First-principles data

At the DFT-HSE06 level, Cu at the Al position in alpha-Al2O3 [R-3c] (net charge 0, spin quantum number 1, approx. C3 local symmetry) shows an integrated spin density summed over all Al sites of 0.00 electrons, an integrated spin density summed over all Cu sites of 1.08 electrons and an integrated spin density summed over all O sites of 0.92 electrons.
According to r2SCAN+rVV10, the reaction Ti-O + H2O → Ti-OH + H-O of one molecule with one Ti-O bond in SrTiO3 in the amorphous state (attack on Ti in one TiO4 unit, breaking a representative 1.78 Å bond to O with 1 Ti and 3 Sr neighbors at 99°, 108° and 133° to that bond) (remark: a learned potential made the glass; other bonds change too) has a ΔZPE of the pre-reaction complex (vs. free molecule + bare glass) of 0.10 eV.
At the DFT (LDA) level, polar orthorhombic (Pca21) HfO2 with Gd on 6.25% of the cation sites and compensating vacancies on 1.56% of the O sites ((001) film at -2% biaxial strain, one quasi-random Hf30Gd2O63 cell, single domain, axis 1 the long one and 3 along the polarization as counted from fluorite) (remark: not checked against measurements) shows an elastic constant C44 of 92 GPa, an elastic constant C55 of 96 GPa and an elastic constant C66 of 140 GPa.
According to PBEsol on rescaled r2SCAN geometries, brittle cleavage on a (110) plane containing an interstitial hydrogen layer in InP [F-43m] (H sheet density 4.05 nm⁻² (1 per primitive in-plane cell), no net charge, cleaved between atomic layers 2.09 Å apart, mixed In/P termination on each side) (remark: not checked against measurements; may be of another magnetic state) has a rigid ΔW_sep per H atom (doped minus pure crystal) of -0.85 eV, a critical stress σ_c for rigid cleavage, estimated at the r²SCAN peak-stress opening of 11.6 GPa and a relative change in peak traction compared with the pure crystal, estimated at the r2SCAN peak opening of -18.8 %.
At the r2SCAN+rVV10 level, the etch step (*O)SiF3 + HCl(g) → *OH + SiClF3(g) (HCl breaking the last Si-O back bond; once the site has reacted with 1 HF) on non-crystalline SiO2 bearing 4.1 fluorine atoms per nm² (reaction site: Si, initial bonds to F: 1.56, 1.57 and 1.57 Å, to O: 1.61 Å, bond broken: 1.61 Å, cell area: 1.45 nm²) (remark: one patch of a glass that a learned potential made; one site of one small amorphous model; the surface is metastable, as it has a lower form) shows a change in zero-point energy from the adsorbed reactant to the transition state of -0.01 eV, a ΔE_ZPE of the transition state vs. separated reactants of 0.02 eV, a zero-point contribution to the adsorption energy of the reactant of 0.03 eV and a zero-point energy correction to the reaction energy from separated reactants to separated products of 0.10 eV.
According to RPBE//r2SCAN+rVV10, an inhibitor layer of acetic acid (bound by AcOH → C2H3O2* + H*) on bare TiSi2(001) in the C54 phase (supercell area of 1.57 nm²) (remark: r2SCAN+rVV10 missed its lab check on layers' densities and losses; the slab has a lower form) has a stepwise reaction energy per added molecule for a coverage increase from 0 to 0.6 molecules/nm² of -1.09 eV, a stepwise reaction energy per added molecule for a coverage increase from 0.6 to 1.3 molecules/nm² of -0.94 eV, a stepwise reaction energy per added molecule for a coverage increase from 1.3 to 1.9 molecules/nm² of -1.27 eV, a stepwise reaction energy per added molecule for a coverage increase from 1.9 to 2.6 molecules/nm² of -0.32 eV, a stepwise reaction energy per added molecule for a coverage increase from 2.6 to 3.2 molecules/nm² of -0.76 eV and a stepwise reaction energy per added molecule for a coverage increase from 3.2 to 3.8 molecules/nm² of 0.19 eV.
According to DFT-r2SCAN, an In atom (bonded to 5 O; 2.72 Å from the defect) at interstitial H (charge +1; as a hydroxyl; nearest metals Zn at 2.5 Å, In at 2.6 Å, In at 2.7 Å, In at 3.1 Å and Ga at 3.2 Å) in amorphous indium gallium zinc oxide with an atomic ratio of In:Ga:Zn = 5:1:6 (remark: such values missed their lab check, which had only other elements; a learned potential made the glass) has an indium-115 quadrupolar coupling C_Q of -196 MHz and an electric field gradient asymmetry parameter of 0.45.
According to r2SCAN-D4//ωB97X-D3(BJ), the gas-phase ion-pair formation e⁻ + AlMe3(OH2) → AlMe3⁻ + H2O⁺ + e⁻ (remark: not checked against measurements) has an E_th (thermochemical, 0 K) of 12.99 eV.
According to scalar-relativistic Hartree-Fock, a neutral Ar atom interacting with a neutral Hf atom in vacuum (lowest electronic state found, head-on collision, vs. center-of-mass energy) (remark: not checked against measurements) has a r_min at 300 eV of 0.835 angstrom, a r_min at 1000 eV of 0.592 angstrom and a r_min at 3000 eV of 0.4206 angstrom.
According to DFT-r2SCAN, slip by 1/2[1-10] on (111) in ZrC [Fm-3m] has a Burgers vector magnitude of the slip of 3.332 angstrom.
At the DFT-r2SCAN level, an In atom (with a share of the trapped electrons; neighbours O at 2.14, 2.21 and 2.26 Å; nearest metal Ga at 3.13 Å; 1.3 Å from the defect) at an O vacancy (charge 0; the missing O was bonded to 2 In and 1 Zn; nearest metals In at 1.3 Å, In at 2.2 Å, Zn at 2.8 Å, Ga at 3.2 Å and In at 3.5 Å) in amorphous indium gallium zinc oxide with an atomic ratio of In:Ga:Zn = 3:1:1 (remark: not checked against measurements; a learned potential made the glass; includes a lasting rearrangement of the glass; with the core hole its sign may differ) shows an In 1s binding energy shift in the initial-state approximation, relative to the In mean in the pristine film of 0.49 eV and an In 1s binding energy shift in the initial-state approximation, relative to the same atom without the defect of 0.86 eV.
At the CCSD(T) with measured sublimation enthalpies level, the reaction Ru(CH3)Cp(CO)2(g) + CH3CH2OH(g) → Ru(s) + CpH(g) + CH3CHO(g) + 2 CO(g) + CH4(g) shows a reaction enthalpy ΔH at T = 298 K of 1.15 eV.
According to DFT-PBEsol, chlorine atoms randomly occupying nitrogen lattice sites in HfN [Fm-3m] (concentration 24% on the nitrogen sublattice, 12.0 per 100 sites overall) (remark: the lattice partly rebuilt itself on relaxing; a cell changed shape, which a film might not allow; not fully relaxed) has a ρ of 12.8 g/cm³ and a ΔV/V_0 vs. the defect-free crystal with equal site count (uncertainty ≥ 0.5 percentage points) of 13.6 %.
According to LAK on r2SCAN geometries, an O atom (bonded to 1 In and 2 Ga; 3.07 Å from the defect) (the higher in coupling of 2 such) at an O vacancy (charge 0; the missing O was bonded to 1 Ga and 2 Zn; nearest metals Ga at 1.4 Å, Zn at 1.8 Å, Ga at 2.9 Å, Zn at 3.1 Å and Ga at 3.8 Å) in low-density amorphous InGaZnO4 (5.53 g/cm³) (remark: such values missed their lab check; a learned potential made the glass) has a ¹⁷O quadrupole coupling constant (C_Q) of 5.38 MHz.
At the DFT-HSE06 level, Mn on Hf's site in free-standing monolayer 1T-HfSe2 (remark: a hybrid suits the metal reservoir poorly; not checked against measurements) shows a formation energy when neutral (from α-Mn and hcp Hf) of 3.18 eV.
According to ωB97M-V//ωB97X-D3(BJ), gaseous SiHBrI⁺ (cation of: bromoiodosilyl radical) has a spin degeneracy of the electronic ground state of 1.
According to rev-vdW-DF2 on r2SCAN+rVV10 geometries, one Hf atom on free-standing graphene with a divacancy rebuilt as three pentagons and three heptagons (remark: not checked against measurements; assumes that the spin changes freely) has a ΔE‡ for passage through the sheet, relative to the landing site of 3.41 eV.
At the LAK on r2SCAN geometries level, an O atom (neighbours Zn at 1.97 Å (which has 4 O), In at 2.11 Å (4 O), In at 2.17 Å (6 O); 2.33 Å from the defect) at an O vacancy (charge +2; the missing O was bonded to 3 In and 1 Zn; nearest metals In at 2.1 Å, In at 2.2 Å, Zn at 2.3 Å, In at 2.7 Å and Zn at 3.2 Å) in a-InZnO (In:Zn = 2:1) (remark: such values missed their lab check; a learned potential made the glass; includes a lasting rearrangement of the glass) shows a ¹⁷O quadrupole coupling constant (C_Q) of 4.67 MHz and an electric field gradient asymmetry parameter of 0.35.
According to harmonic transition-state theory on optB88-vdW//rev-vdW-DF2, the reaction AlHI* → AlI* + H* on Al-terminated Al3Ta(110) (remark: the same calculation in rev-vdW-DF2 missed its lab check on barriers) has a lg(k_fwd/s⁻¹) at 200 °C of 7.4, a lg(k_fwd/s⁻¹) at 300 °C of 8.4 and a lg(k_fwd/s⁻¹) at 400 °C of 9.2.
According to non-spin-polarized r2SCAN+rVV10//rev-vdW-DF2, the reaction BCl* → B* + Cl* on Ir(111) (remark: the same calculation in rev-vdW-DF2 missed its lab check; these minima needn't be the lowest) has a forward barrier height from the neighbouring reactant-side minimum to the transition state of 1.200 eV and an intrinsic reverse barrier from the local minimum adjoining the transition state on the product side of 0.495 eV.
At the rev-vdW-DF2 level, CH3CH2CH3* on Si-terminated t-WSi2(112) shows a zero-point energy change on adsorption (ΔZPE) of 0.01 eV, a net atoms-in-molecules (AIM) charge of the adsorbate of -0.04 e, an adsorption-induced work function change at a coverage of one adsorbate per 1.24 nm² of -0.06 eV and a largest harmonic frequency of the adsorbed species of 2994 cm⁻¹.
At the PBE0-D3(BJ) level, the gas-phase reaction P(OiPr)3 → P(OiPr)2 + OiPr (remark: not checked against measurements) shows a DH_298 (bond dissociation enthalpy) of 370.9 kJ/mol and an entropy of reaction, ΔS_rxn (T = 298 K, P = 1 bar) of 206 J/(mol K).
At the r2SCAN on r2SCAN+rVV10 geometries level, a surface Si atom (bonded to Si and 2 Ge, and to O of the adsorbate; level with the adsorbate-free surface's top heavy atom) beside reacted MeCHO (turned into C2H5O (with H from the slab, on Si)) on dimerized (100) surface of Si0.5Ge0.5 with (2×1) periodicity and one hydrogen atom adsorbed on each dimer atom (surface concentration Γ = 0.82 nm⁻²) (remark: one random arrangement of the alloy; other products may be lower) shows a Bader effective charge of silicon in the ground state of 1.11 e and a net Bader charge of the core-ionized silicon atom, core-hole charge included of 0.22 e.
At the DFT-PBEsol level, interstitial N in a stack of monoclinic HfO2(010) between Mo(110) electrodes with 5.6 more O per nm² (1.2 angstrom from the electrode's outer atomic plane at interface no. 1, 9.4×10¹³ per square centimetre) (remark: one site in one model; includes another atom's leaving its site; not checked against measurements) shows a formation energy at the metal gate Fermi level, chemical potential from N2 molecules of -1.98 eV.
At the optB86b-vdW level, a 5-layer stack of BN in Ab Ca Bc Ca Ac stacking (stacking sequence read from the bottom up, capital letters denote anions) (remark: not checked against measurements) shows a VB edge position relative to E_vac on the upper side of -5.914 eV and a vacuum-aligned CBM (top-side vacuum reference) of -1.718 eV.
According to rev-vdW-DF2, SiHOC(CH3)(CHC(CH3)(O))* → SiOC(CH3)(CHC(CH3)(O))* + H* on Rh(111) (remark: not checked against measurements) has a reaction energy E_rxn, non-interacting separate adsorbates of -0.11 eV.
At the rev-vdW-DF2 level, Al(CH3CH(CH2)CH3)2Cp adsorbed on Al-terminated Al3Ti(110) shows a d_max(Al-C) within the adsorbate of 2.25 angstrom and a max. C-C bond length (adsorbate) of 1.54 angstrom.
According to r2SCAN+rVV10//rev-vdW-DF2, B–N bond scission of BN* to B* + N* over Mo(321) (remark: not checked against measurements) has a reaction energy E_rxn, non-interacting separate adsorbates of 0.63 eV.
At the LAK on r2SCAN geometries level, a Zn atom (bonded to 4 O; 2.47 Å from the defect) at interstitial H (charge +1; as a hydroxyl; nearest metals Zn at 2.3 Å, Zn at 2.5 Å, In at 2.6 Å, Zn at 2.9 Å and In at 2.9 Å) in amorphous In-Zn oxide (In:Zn = 1:1) (remark: such values missed their lab check; a learned potential made the glass) shows a ⁶⁷Zn C_Q of 23.3 MHz.
According to r2SCAN+rVV10, O-deficient t-ZrO2 (P42/nmc) with 3.12% of O sites vacant and uncompensated (Zr32O62 supercell in its lowest-energy orientation, clamped to the 0% biaxially strained (001) plane of the polar phase) has a mean Born dynamical charge of Zr of 5.33 e and a mean Born dynamical charge of O of -2.75 e.
According to rev-vdW-DF2, the reaction CH3O* → HCHO* + H* on Al-terminated RuAl(100) (remark: not checked against measurements) has a reaction energy E_rxn, non-interacting separate adsorbates of 0.60 eV.
At the PBE0-D3(BJ) level, the gas-phase reaction ZnMe(StBu) → ZnMe(SH) + Me2C=CH2 (remark: not checked against measurements) shows a ΔH^‡(298 K), single step of 218.8 kJ/mol and an activation entropy ΔS‡ at T = 298 K and p = 1 bar for a single step of 24 J/(mol K).